DFT results

Within ωB97M-V//ωB97X-D3(BJ), gaseous CoS2 (name: cobalt disulfide) (remark: the quartet is spin-contaminated, so the true gap may differ much; a ground state's spin is unsure) is found to have an electronic energy difference E(quartet) − E(sextet) of 0.03 eV.